Relaxed structures from a DFT study of these cases:
- HfCl4 adsorbed on a full inhibitor layer of butylsilane (bound by SiH3(nBu) → SiC4H11* + ½ H2; 6.1 per nm²) on bare Cu(111)
- the reaction HfCl4 → HfCl3* + Cl* at a full inhibitor layer of butylsilane (bound by SiH3(nBu) → SiC4H11* + ½ H2; 6.1 per nm²) on bare Cu(111)
- the reaction Cu-[C4H11Si]* + HfCl4 → Cu-HfCl3* + [C4H11Si]Cl at a full inhibitor layer of butylsilane (bound by SiH3(nBu) → SiC4H11* + ½ H2; 6.1 per nm²) on bare Cu(111)
- HfCl4 adsorbed on a full inhibitor layer of butylsilane (bound by SiH3(nBu) → SiC4H11* + ½ H2; 6.1 per nm²), less one molecule per cell, on bare Cu(111)
- the reaction Cu-[C4H11Si]* + HfCl4 → Cu-HfCl3* + [C4H11Si]Cl at a full inhibitor layer of butylsilane (bound by SiH3(nBu) → SiC4H11* + ½ H2; 6.1 per nm²), less one molecule per cell, on bare Cu(111)

They can include metastable forms and reference structures, such as a clean host or a free molecule. Learned potentials proposed many of the starting structures, and made any amorphous part.

A slab (C32Cl4Cu108H88HfSi8), relaxed in r2SCAN+rVV10 with the first 54 atoms held:
241
Lattice="13.0813 0 0 -6.5407 11.3288 0 0 0 32.5" pbc="T T F"
Cu 2.907 0 6
Cu 7.267 0 6
Cu 11.628 0 6
Cu 0.727 1.259 6
Cu 5.087 1.259 6
Cu 9.448 1.259 6
Cu -1.454 2.518 6
Cu 2.907 2.518 6
Cu 7.267 2.518 6
Cu 0.727 3.776 6
Cu 5.087 3.776 6
Cu 9.448 3.776 6
Cu -1.454 5.035 6
Cu 2.907 5.035 6
Cu 7.267 5.035 6
Cu -3.634 6.294 6
Cu 0.727 6.294 6
Cu 5.087 6.294 6
Cu -1.454 7.553 6
Cu 2.907 7.553 6
Cu 7.267 7.553 6
Cu -3.634 8.811 6
Cu 0.727 8.811 6
Cu 5.087 8.811 6
Cu -5.814 10.07 6
Cu -1.453 10.07 6
Cu 2.907 10.07 6
Cu 1.454 0 8.056
Cu 5.814 0 8.056
Cu 10.174 0 8.056
Cu -0.727 1.259 8.056
Cu 3.634 1.259 8.056
Cu 7.994 1.259 8.056
Cu 1.454 2.518 8.056
Cu 5.814 2.518 8.056
Cu 10.174 2.518 8.056
Cu -0.727 3.776 8.056
Cu 3.634 3.776 8.056
Cu 7.994 3.776 8.056
Cu -2.907 5.035 8.056
Cu 1.454 5.035 8.056
Cu 5.814 5.035 8.056
Cu -0.727 6.294 8.056
Cu 3.634 6.294 8.056
Cu 7.994 6.294 8.056
Cu -2.907 7.553 8.056
Cu 1.454 7.553 8.056
Cu 5.814 7.553 8.056
Cu -5.087 8.811 8.056
Cu -0.727 8.811 8.056
Cu 3.634 8.811 8.056
Cu -2.907 10.07 8.056
Cu 1.454 10.07 8.056
Cu 5.814 10.07 8.056
Cu 6.535 1.247 10.088
Cu 2.169 1.254 10.1
Cu 10.905 1.252 10.097
Cu -0.008 2.517 10.066
Cu 4.334 2.515 10.122
Cu 8.688 2.507 10.083
Cu 2.164 3.777 10.109
Cu 6.516 3.764 10.107
Cu 10.899 3.762 10.103
Cu 0.008 5.039 10.087
Cu 4.37 5.033 10.09
Cu 8.729 5.044 10.064
Cu -2.188 6.281 10.144
Cu 2.157 6.298 10.124
Cu 6.531 6.28 10.123
Cu -0.016 7.534 10.135
Cu 4.343 7.542 10.12
Cu 8.721 7.528 10.129
Cu -2.161 8.801 10.097
Cu 2.198 8.803 10.096
Cu 6.562 8.797 10.1
Cu -4.384 10.051 10.108
Cu -0.022 10.065 10.124
Cu 4.343 10.072 10.114
Cu -2.191 11.325 10.102
Cu 2.154 11.315 10.121
Cu 6.537 11.297 10.093
Cu 2.881 0.005 12.121
Cu 0.674 1.258 12.122
Cu 5.096 1.27 12.146
Cu 9.473 1.283 12.091
Cu 0.693 3.741 12.131
Cu 9.444 3.751 12.075
Cu -1.448 4.975 12.145
Cu 2.924 5.036 12.106
Cu 7.309 4.979 12.119
Cu -3.617 8.819 12.105
Cu 0.735 8.811 12.107
Cu 5.099 8.835 12.099
Cu 7.262 0.001 12.197
Cu 11.643 0.022 12.158
Cu -1.417 2.498 12.186
Cu 2.865 2.484 12.153
Cu 7.252 2.516 12.16
Cu 5.074 3.757 12.176
Cu -3.611 6.261 12.237
Cu 0.733 6.26 12.232
Cu 5.113 6.32 12.174
Cu -1.439 7.52 12.213
Cu 2.905 7.539 12.211
Cu 7.31 7.502 12.164
Cu -5.81 10.121 12.229
Cu -1.471 10.129 12.185
Cu 2.931 10.126 12.178
H 9.437 1.481 13.932
H 5.336 6.209 13.944
H 7.469 7.569 13.926
H -1.262 7.718 13.998
Si 6.382 8.695 14.002
Si -2.353 8.83 14.022
Si 1.995 8.912 14.029
H 3.004 10.092 14.017
Si 6.361 1.274 14.142
Si 8.572 4.834 14.1
Si 4.199 5.161 14.054
H 3.01 7.767 14.14
H 7.352 9.879 14.082
H 5.103 3.947 14.221
Si -0.383 5.156 14.157
H 9.574 5.993 14.18
H 0.85 6.079 14.168
H -1.389 10.011 14.157
H 7.357 0.134 14.293
H 7.298 2.427 14.414
Cl 2.581 2.8 14.486
H 9.483 3.649 14.631
Hf 0.366 1.906 14.804
H 11.384 2.794 14.752
H 0.339 3.93 14.789
Si 10.195 1.936 15.143
Cl 11.5 0.176 15.31
H 4.487 0.425 15.524
H 6.859 5.895 15.528
C 5.209 1.239 15.641
H 4.621 2.154 15.576
H 2.281 5.473 15.58
H -1.97 6.396 15.635
H -4.111 9.282 15.637
C 7.531 5.046 15.678
C 3.363 5.547 15.717
H 5.347 7.339 15.715
H -3.638 7.61 15.687
H 0.369 8.192 15.694
C 5.583 8.405 15.695
C -3.239 8.629 15.667
H 4.618 8.919 15.706
C 1.1 9.006 15.692
H 0.511 9.928 15.683
Cl 1.7 0.19 15.783
H 6.882 4.165 15.753
C -1.299 5.55 15.772
H 3.564 6.602 15.909
H -1.945 4.685 15.956
H 8.389 2.531 16.535
H 8.756 0.835 16.62
C 9.208 1.834 16.72
H 3.387 3.702 16.832
H -1.886 9.879 16.809
C 3.783 4.716 16.93
C 6.399 8.76 16.937
C -2.401 8.917 16.914
C 1.978 8.941 16.945
H 2.774 9.694 16.887
H 6.8 9.772 16.861
C 5.871 1.198 17.015
H 9.125 4.486 17.049
H 4.873 4.619 16.983
H 0.406 5.024 16.998
C 8.326 5.23 16.973
C -0.403 5.757 16.994
H 8.838 6.197 16.961
H 0.08 6.737 16.951
H 2.486 7.973 16.99
H 7.268 8.096 17.002
H -1.609 8.169 17.008
H 6.519 0.32 17.113
H 6.525 2.07 17.13
Cl -0.082 2.57 17.089
H 4.196 2.072 18.028
H 4.218 0.332 18.094
H 11.331 0.551 18.071
C 9.75 2.014 18.139
H 2.195 5.528 18.126
H 4.724 9.34 18.136
H -3.968 9.753 18.117
C 4.861 1.215 18.158
H 10.41 2.882 18.195
H 6.943 4.169 18.229
C 7.451 5.142 18.22
C 3.265 5.329 18.229
H 6.655 5.895 18.156
H -3.84 8.016 18.227
H 0.288 8.514 18.205
C 5.575 8.656 18.214
C -3.244 8.935 18.185
C 1.183 9.142 18.236
H -1.724 4.664 18.267
C -1.194 5.621 18.292
H -1.972 6.391 18.327
H 5.147 7.651 18.294
H 0.815 10.173 18.278
H 3.738 6.305 18.371
H 3.246 11.269 18.645
C 10.469 0.796 18.697
H 8.892 2.235 18.789
H 2.968 3.512 19.375
H -1.802 9.959 19.446
H 6.803 9.981 19.413
C 5.537 1.289 19.52
C 3.507 4.459 19.454
C 8.234 5.323 19.514
C -0.332 5.676 19.544
H 8.73 6.297 19.543
H 2.316 7.786 19.495
C 1.973 8.824 19.5
C 6.378 8.975 19.467
C -2.425 9.064 19.463
H 6.137 2.2 19.607
H 4.57 4.228 19.571
H 9.011 4.561 19.613
H 0.381 4.848 19.556
H 0.24 6.606 19.599
H -1.761 8.207 19.598
H 7.206 8.273 19.593
H 2.857 9.457 19.598
H 6.212 0.442 19.677
C 10.926 1.015 20.131
H 11.642 1.839 20.184
H 4.81 1.292 20.334
H -3.071 9.126 20.341
H 3.172 4.958 20.366
H 7.582 5.256 20.387
H -0.94 5.608 20.448
H 5.757 8.919 20.364
H 1.36 8.969 20.393
H 11.411 0.126 20.537
H 10.081 1.263 20.78

A slab (C28Cl3Cu108H77HfSi7), relaxed in r2SCAN+rVV10 with the first 54 atoms held:
224
Lattice="13.0813 0 0 -6.5407 11.3288 0 0 0 32.5" pbc="T T F"
Cu 2.907 0 6
Cu 7.267 0 6
Cu 11.628 0 6
Cu 0.727 1.259 6
Cu 5.087 1.259 6
Cu 9.448 1.259 6
Cu -1.454 2.518 6
Cu 2.907 2.518 6
Cu 7.267 2.518 6
Cu 0.727 3.776 6
Cu 5.087 3.776 6
Cu 9.448 3.776 6
Cu -1.454 5.035 6
Cu 2.907 5.035 6
Cu 7.267 5.035 6
Cu -3.634 6.294 6
Cu 0.727 6.294 6
Cu 5.087 6.294 6
Cu -1.454 7.553 6
Cu 2.907 7.553 6
Cu 7.267 7.553 6
Cu -3.634 8.811 6
Cu 0.727 8.811 6
Cu 5.087 8.811 6
Cu -5.814 10.07 6
Cu -1.453 10.07 6
Cu 2.907 10.07 6
Cu 1.454 0 8.056
Cu 5.814 0 8.056
Cu 10.174 0 8.056
Cu -0.727 1.259 8.056
Cu 3.634 1.259 8.056
Cu 7.994 1.259 8.056
Cu 1.454 2.518 8.056
Cu 5.814 2.518 8.056
Cu 10.174 2.518 8.056
Cu -0.727 3.776 8.056
Cu 3.634 3.776 8.056
Cu 7.994 3.776 8.056
Cu -2.907 5.035 8.056
Cu 1.454 5.035 8.056
Cu 5.814 5.035 8.056
Cu -0.727 6.294 8.056
Cu 3.634 6.294 8.056
Cu 7.994 6.294 8.056
Cu -2.907 7.553 8.056
Cu 1.454 7.553 8.056
Cu 5.814 7.553 8.056
Cu -5.087 8.811 8.056
Cu -0.727 8.811 8.056
Cu 3.634 8.811 8.056
Cu -2.907 10.07 8.056
Cu 1.454 10.07 8.056
Cu 5.814 10.07 8.056
Cu 10.908 1.25 10.094
Cu 2.193 1.259 10.076
Cu 6.549 1.251 10.106
Cu -0.029 2.515 10.054
Cu 4.33 2.514 10.131
Cu 8.697 2.526 10.112
Cu 2.158 3.759 10.12
Cu 6.513 3.763 10.115
Cu 10.889 3.762 10.134
Cu 0.005 5.038 10.066
Cu 4.368 5.03 10.1
Cu 8.732 5.035 10.086
Cu -2.189 6.281 10.145
Cu 2.161 6.276 10.125
Cu 6.517 6.296 10.107
Cu -0.019 7.529 10.124
Cu 4.341 7.54 10.124
Cu 8.709 7.543 10.118
Cu -2.163 8.8 10.101
Cu 2.194 8.797 10.091
Cu 6.559 8.805 10.102
Cu -4.391 10.065 10.108
Cu -0.019 10.058 10.123
Cu 4.338 10.061 10.107
Cu -2.184 11.323 10.097
Cu 2.158 11.306 10.11
Cu 6.529 11.285 10.059
Cu 0.696 1.228 11.993
Cu 2.896 0.018 12.113
Cu 11.645 0.002 12.138
Cu 5.09 1.269 12.134
Cu 9.462 1.257 12.062
Cu 0.67 3.723 12.131
Cu 2.899 4.984 12.131
Cu 7.275 5.05 12.082
Cu 0.739 8.777 12.097
Cu 5.112 8.833 12.106
Cu -3.626 8.851 12.099
Cu 2.845 2.487 12.24
Cu 11.624 2.479 12.207
Cu 7.285 2.562 12.186
Cu 5.07 3.748 12.186
Cu 9.476 3.763 12.175
Cu -1.418 5.007 12.153
Cu -3.621 6.333 12.188
Cu 0.728 6.257 12.208
Cu 5.084 6.312 12.192
Cu -1.438 7.53 12.23
Cu 2.905 7.514 12.18
Cu 7.274 7.55 12.177
Cu -1.459 10.126 12.185
Cu 2.951 10.099 12.189
Cu 0.754 11.287 12.177
Cu -5.801 10.148 12.28
H 7.471 0.082 13.98
Si 6.454 1.261 14.007
H 7.52 2.397 13.975
H 9.552 3.86 14.021
Si 8.535 5.022 14.01
H 5.183 6.236 14.047
Si 2.014 8.83 14.01
Si 6.369 8.81 14.045
Si -2.378 8.908 14.03
H 3.004 10.035 14.039
Si -0.166 4.903 14.139
Si 4.173 5.062 14.067
H -3.576 6.208 14.13
H 7.331 7.612 14.12
H -1.402 7.707 14.093
H 3.034 7.688 14.102
H -5.662 9.949 14.116
H -1.329 10.033 14.093
H 5.16 3.914 14.229
H 0.984 5.883 14.289
Hf 0.469 1.807 14.451
Cl 2.869 2.023 14.745
Cl 11.146 1.881 14.811
H 0.585 3.692 14.926
H 7.018 4.007 15.637
C 7.596 4.937 15.644
H 6.857 5.745 15.631
H -1.711 6.181 15.592
H 0.435 7.945 15.639
H 4.597 8.138 15.603
C 1.08 8.832 15.649
H 0.4 9.69 15.637
H -1.978 4.453 15.74
H 2.496 4.462 15.745
C -1.2 5.22 15.699
C 3.26 5.241 15.711
H 2.72 6.193 15.69
H -4.026 8.167 15.682
C 5.423 8.853 15.672
C -3.294 8.983 15.673
H 4.967 9.849 15.733
H -3.88 9.911 15.664
C 5.849 1.286 15.792
H 5.129 0.47 15.92
H 5.274 2.207 15.925
Cl 0.552 0.503 16.455
H 7.542 0.289 16.714
H 7.665 2.032 16.706
C 6.956 1.206 16.843
H 9.187 4.206 16.916
H 4.782 4.274 16.916
C 8.454 5.021 16.907
H 9.038 5.95 16.902
H 6.672 7.566 16.884
H -1.807 8.018 16.922
H 2.6 7.972 16.926
C 6.266 8.584 16.919
C 1.94 8.847 16.913
C -2.419 8.927 16.926
H 7.129 9.253 16.935
H 2.607 9.718 16.909
H -1.709 9.762 16.925
H 0.253 4.279 17.005
C -0.36 5.19 16.977
C 4.133 5.157 16.961
H 0.354 6.023 16.976
H 4.805 6.022 17.005
H 6.842 5.735 18.134
H 0.387 8.019 18.146
H 7.066 4.006 18.192
H 2.667 4.192 18.191
H -1.864 4.357 18.248
C 7.61 4.956 18.177
C 3.29 5.093 18.231
C -1.206 5.232 18.244
H 2.591 5.937 18.238
H -1.867 6.106 18.215
H -3.964 8.139 18.191
H 4.622 8.075 18.21
C 5.464 8.776 18.201
C 1.095 8.855 18.184
C -3.254 8.974 18.202
H 0.48 9.761 18.196
H 5.023 9.78 18.186
H -3.864 9.885 18.189
C 6.392 1.252 18.261
H 5.712 0.403 18.401
H 5.772 2.149 18.37
H 8.095 0.338 19.24
H 8.141 2.098 19.218
C 7.479 1.235 19.325
H 4.804 4.246 19.535
H 9.176 4.33 19.548
C 4.118 5.097 19.508
C 8.419 5.111 19.457
C -0.37 5.251 19.516
H 0.28 6.13 19.55
H 8.938 6.073 19.481
H 6.774 7.621 19.496
H 2.469 7.828 19.516
H -1.811 8.019 19.518
C 6.298 8.605 19.463
C 1.921 8.773 19.46
C -2.42 8.926 19.475
H 7.092 9.354 19.509
H 2.659 9.577 19.508
H -1.74 9.779 19.536
H 0.27 4.368 19.574
H 4.72 6.007 19.586
H 7.06 1.259 20.333
H 7.776 5.058 20.339
H 1.288 8.843 20.347
H 3.483 5.04 20.394
H -1 5.269 20.407
H 5.687 8.708 20.362
H -3.054 8.943 20.364

A molecule (C4ClH11Si), relaxed in r2SCAN+rVV10:
17
C4ClH11Si
Si -0.047 -0.257 -2.378
H -0.767 -0.267 -3.672
H 0.571 -1.586 -2.162
C 0.918 -0.114 2.281
C 0.328 -0.496 0.931
C -0.517 0.622 0.331
C -1.19 0.25 -0.994
H 0.13 0.12 3.001
H 1.555 0.768 2.191
H 1.522 -0.92 2.699
H -0.284 -1.399 1.032
H 1.139 -0.753 0.241
H 0.114 1.504 0.181
H -1.286 0.915 1.054
H -1.89 -0.582 -0.844
H -1.792 1.088 -1.36
Cl 1.496 1.106 -2.534
